Calculated properties

Zr8NiPtGa2 [P422] / HSE06 hybrid DFT / theoretical VBM–CBM gap: 0.0 eV
C4H3N3 [Pc, No. 7] / r²SCAN+D3(BJ) (remark: without LO-TO splitting) / maximum zone-center phonon frequency (no LO-TO splitting): 3280 cm-1
CoNi7Si2Ge2 [Pm], at 10 GPa / DFT (PBEsol) / cell volume per atom: 11 Å³/atom
C6H18Cr2N12 [R-3, No. 148], -1.6% uniaxial strain along [1-100] / r²SCAN+rVV10 / net magnetization: 0.2 μ_B/atom
NiLuLiSi [F-43m, No. 216] / SCAN / E_form: -0.6 eV atom⁻¹
B2SbAs [Cm], +1% uniaxial strain along [100] / DFT (PBEsol) / theoretical E_g (direct): 0.512 eV
PdSBr [C2/m] / DFT-LDA (remark: doubtful: it includes the strain energy of another functional's geometry) / E_form: -0.5 eV atom⁻¹
MoSn2S2Se4 [P3m1, No. 156] / rev-vdW-DF2 / E_form: -0.2 eV atom⁻¹